Rh5Ga2As in No. 55, r²SCAN meta-GGA geometry, axes labelled b, a, c from longest to shortest by HSE06 → product ρλ of resistivity and mean free path (constant mean free path, along a) 19.6 ×10⁻¹⁶ Ω m², product ρλ of resistivity and mean free path (constant mean free path, along b) 23.9 ×10⁻¹⁶ Ω m², product ρλ of resistivity and mean free path (constant mean free path, along c) 15.0 ×10⁻¹⁶ Ω m², product ρλ of resistivity and mean free path (constant mean free path, from the conductivity's mean over directions) 18.8 ×10⁻¹⁶ Ω m²
amorphous In-Ga oxide (In:Ga = 1:1), O atom (bonded to 2 In and 2 Ga; 3.17 Å from the defect) at interstitial H (charge +1; as a hydroxyl; nearest metals Ga at 2.4 Å, In at 2.6 Å, In at 2.6 Å, In at 2.9 Å and In at 3.2 Å) by HSE06 on r²SCAN geometries (remark: such values missed their lab check; a learned potential made the glass) → quadrupole coupling C_Q of ¹⁷O 3.68 MHz
gaseous bis(cyclopentadienyl)magnesium (MgCp2), C atom (bonded to H, 2 C and Mg; one of 10 alike), isolated molecule by PBEsol ΔSCF on r²SCAN+rVV10 geometries (remark: its lab check passed, but lacked some of these elements) → core-level C 1s binding energy (from the vacuum level, calibrated to one measured line) 290.08 eV, core-level C 1s binding-energy shift (relative to C bonded to 4 H in gaseous CH4) -0.76 eV
oxygen vacancy near the Al2O3/Si(001) interface, 0.2 Å into the amorphous Al2O3 from interface 1, the upper (001) face of Si against Al2O3, total charge +1, reaction: H in the O vacancy → the vacancy + H on a nearby anion by HSE06 (remark: one path at one site in one model; not checked against measurements) → reaction energy (final less initial state) -0.01 eV